DFT results

[DFT (r2SCAN)] CsBaSbF₆ (space group P3): calculated band gap = 5.49 eV
[DFT (r2SCAN)] cadmium selenite (space group Pnma): C44 = 52.5 GPa, C55 = 34.2 GPa, C66 = 23.3 GPa
[DFT (r2SCAN)] Zr5PdBi3 (space group P63/mcm): formation energy = -0.55 eV atom⁻¹
[r2SCAN shifted to the HSE06 gap] CsAsP2O8 (space group P-3): ordinary-ray index of refraction at a wavelength of 589 nm = 1.64, refractive index nc at 589 nm = 1.68